First-principles data

formula	system	functional	remark	result
bare TiN(100)	reaction [C6H5N]H* + WOCl4 → [C6H5N]WOCl3* + HCl at a full inhibitor layer of aniline (bound by aniline → C6H6N* + ½ H2; 4.5 per nm²), less one molecule per cell,, 1.78 nm² cell	r2SCAN+rVV10	not checked against measurements	ΔE_rxn (separated reactants → separated products) -2.58 eV
amorphous HfO2 with 6.7 OH per nm²	reaction O-H* + Hf(NMe2)4 → O-Hf(NMe2)3* + HNMe2 (Hf(NMe2)4 = tetrakis(dimethylamido)hafnium) at a full inhibitor layer of (3-aminopropyl)triethoxysilane (bound by APTES + H* → SiC7H18NO2* + C2H6O; 1.7 per nm²), 1.19 nm² cell, gas at 10 Pa	transition-state theory on r2SCAN+rVV10	not checked against measurements; from a constrained structure, not a true saddle; one patch of a glass that a learned potential made; the true top may be higher; with estimated vibrations	lg(A/s⁻¹) for the forward reaction of the adsorbed reactant, T = 250 °C 9.9; log10 of the first-order rate constant for reaction of the adsorbed species, in s⁻¹, at 250 °C -5.2
(101)-oriented α-cristobalite SiO2 capped with 4.9 NH2 per nm² of surface	reaction Ru(tmm)(CO)3 → Ru(tmm)(CO)2* + CO (Ru(tmm)(CO)3 = tricarbonyl(trimethylenemethane)ruthenium), 1.63 nm² cell, gas at 10 Pa	transition-state theory on ωB97M-V//r2SCAN+rVV10	r2SCAN+rVV10 missed its lab check on sticking probabilities; a lower path may exist; the slab has a lower form; the surface is metastable, as it has a lower form	Arrhenius activation energy at 250 °C, relative to the adsorbed state 1.51 eV; log10 of the first-order rate constant for reaction of the adsorbed species, in s⁻¹, at 250 °C -1.5; common logarithm of the rate coefficient for the reverse process (per second) at 250 °C 4.0; log10 of the reaction probability at 250 °C -13.8
bare copper(100)	bis(ethylcyclopentadienyl)ruthenium adsorbed, 1.01 nm² cell	rev-vdW-DF2//r2SCAN+rVV10	this method missed its lab check on desorption; crowded by its periodic images	ΔE_ads for the molecularly adsorbed state (negative = stable) -0.87 eV
bare ruthenium(0001)	reaction MoO2Cl2 → MoOCl2* + O* at a full inhibitor layer of butanal (bound by butanal → C4H7O* + ½ H2; 3.8 per nm²), 1.57 nm² cell, gas at 10 Pa	transition-state theory on r2SCAN+rVV10	not checked against measurements; a higher saddle may lie on the way; an unconfirmed saddle; the inhibitors move aside, over an unknown barrier; the product can fall back, so it assumes a further step that takes 1 s; with estimated vibrations	log₁₀ of the net reaction rate per surface site (s⁻¹) at 250 °C, side reactions ignored -1.0; log₁₀ of the net reaction rate per surface site (s⁻¹) at 400 °C, side reactions ignored -3.4; log₁₀ of the net reaction rate per surface site (s⁻¹) at 550 °C, side reactions ignored -5.2
bare tungsten(110)	reaction MoO2(acac)2 → C10H13MoO6* + H* (by C-H scission; MoO2(acac)2 = bis(acetylacetonato)dioxomolybdenum) at a full inhibitor layer of acetylacetone (enol) (bound by Hacac → C5H7O2* + ½ H2; 2.7 per nm²), less one molecule per cell,, 1.48 nm² cell	r2SCAN+rVV10	not checked against measurements	apparent barrier (transition state vs. separated reactants) -4.38 eV; activation energy E_a referenced to the adsorbed state 0.44 eV; ΔE_TS, inhibited minus uninhibited surface, each at its best site 1.93 eV; final-state energy with products adsorbed, relative to reactants at infinite separation -5.00 eV